formula & system & method & remark & result \\
\hline
Sc in place of Cu at a Σ5 symmetric tilt grain boundary in FCC Cu (boundary plane (310), tilt axis [001]) & GB doped with 1 Sc per 0.20 nm², tension along z (GB normal) at 0 K, ε_xx = ε_yy = 0, 40-site bicrystal, min. width 3.6 Å, inter-GB distance 12 Å, ε_zz referred to the undoped bicrystal length, σ_zz > 0 for tension & r²SCAN & not fully relaxed & normal traction at 23.25% strain 12.8 GPa; normal traction at 24% strain 13.0 GPa; normal traction at 27% strain 12.8 GPa; normal traction at 30% strain 12.2 GPa \\
fcc Au Σ7 (321)[-111] symmetric tilt GB with Sn substituted for Au & GB doped with 1 Sn per 0.32 nm², tension along z (GB normal) at 0 K, ε_xx = ε_yy = 0, 44-site bicrystal, min. width 5.1 Å, inter-GB distance 12 Å, ε_zz referred to the undoped bicrystal length, σ_zz > 0 for tension & RPBE & not fully relaxed & normal traction at 12% strain 3.8 GPa; normal traction at 15% strain 3.5 GPa; normal traction at 18% strain 3.8 GPa \\
interstitial H at the Σ5 (310)[001] symmetric tilt grain boundary in bcc Mo & GB doped with 1 H per 0.31 nm², tension along z (GB normal) at 0 K, ε_xx = ε_yy = 0, 52-site bicrystal, min. width 5.2 Å, inter-GB distance 13 Å, ε_zz referred to the undoped bicrystal length, σ_zz > 0 for tension & GGA-PBEsol & not fully relaxed & normal traction at 18% strain 18.6 GPa \\
a perfect crystal of fluorite NiSi2 & pulled normal to (113) at 0 K with the lateral lattice held and no shear, in its smallest cell, which allows no slip, tension positive & RPBE & - & normal traction at 0% strain -0.1 GPa; normal traction at 3% strain 5.4 GPa; normal traction at 6% strain 9.8 GPa; normal traction at 9% strain 13.2 GPa; normal traction at 12% strain 16.0 GPa; normal traction at 15% strain 18.2 GPa \\
Σ19 (331)[1-10] symmetric tilt grain boundary in fcc Ir & loaded normal to the GB at 0 K, lateral dimensions fixed, 28-site bicrystal, minimum width 2.7 Å, GB spacing 13 Å, 450 eV cutoff, strain relative to the clean bicrystal length, tension positive & GGA-PBEsol & - & normal traction at 15.75% strain 39.2 GPa \\
substitutional Pb at the Σ9 (221)[1-10] symmetric tilt grain boundary of fcc Al & GB doped with 1 Pb per 0.48 nm², tension along z (GB normal) at 0 K, ε_xx = ε_yy = 0, 80-site bicrystal, min. width 5.6 Å, inter-GB distance 14 Å, ε_zz referred to the undoped bicrystal length, σ_zz > 0 for tension & GGA-PBEsol & a rearranged structure's, as it has already given way in part & normal traction at 15% strain 7.3 GPa; normal traction at 18% strain 8.5 GPa; normal traction at 19.5% strain 9.0 GPa \\
perfect bulk crystal of RuAl with the CsCl-type structure & smallest cell, too small to slip, elongated along the normal to (111) at 0 K without lateral cell relaxation or shear, tensile stress counted positive & GGA-PBEsol & - & normal traction at 33.75% strain 32.9 GPa; normal traction at 34.5% strain 32.9 GPa; normal traction at 36% strain 32.8 GPa; normal traction at 39% strain 32.7 GPa; normal traction at 42% strain 32.4 GPa \\
Σ5 (310)[001] symmetric tilt grain boundary in CsCl-type NiAl & loaded normal to the GB at 0 K, lateral dimensions fixed, 112-site bicrystal, minimum width 5.7 Å, GB spacing 13 Å, 450 eV cutoff, strain relative to the clean bicrystal length, tension positive & RPBE & - & normal traction at 0% strain -0.1 GPa; normal traction at 3% strain 5.5 GPa; normal traction at 6% strain 9.8 GPa; normal traction at 9% strain 13.2 GPa; normal traction at 12% strain 15.9 GPa; normal traction at 15% strain 17.5 GPa \\